At the DFT-r2SCAN level, tetragonal TiNi6Si (space group P4/mmm) shows a magnetic moment of 0.00 μB/atom.